Simulation summary

r²SCAN gives K2TaSbO6 (R-3m) a magnetic moment of 0.0 μ_B/atom.
r2SCAN+rVV10 gives Cs6S3Br7 (P2) a magnetic moment of 0.0 μ_B/atom.
r²SCAN predicts that Li2WO4 (Pnma) has a magnetic moment of 0.0 μ_B/atom.
GGA-PBEsol gives BaThAu2Sb2 (P-6m2) a magnetic moment of 0.0 μ_B/atom.
r2SCAN+rVV10 predicts that LaCuS2 (P2_1/c) has a magnetic moment of 0.0 μ_B/atom.
r²SCAN predicts that CaPd3Ga2 (P6/mmm) has a magnetic moment of 0.0 μ_B/atom.
r²SCAN gives Sm4PdO7 (C2/m) (remark: 4f moments left out) a magnetic moment of 0.0 μ_B/atom.
rev-vdW-DF2 predicts that orthorhombic InS (Pnnm) has a magnetic moment of 0.0 μ_B/atom.
r²SCAN predicts that KPt2Te2 (P6_3/mmc) has a magnetic moment of 0.0 μ_B/atom.
HSE gives rock-salt BaO (Fm-3m) a magnetic moment of 0.0 μ_B/atom.
r²SCAN gives PbAcO2Cl (Cmcm) a magnetic moment of 0.0 μ_B/atom.
r²SCAN predicts that PbPdF6 (R-3) has a magnetic moment of 0.0 μ_B/atom.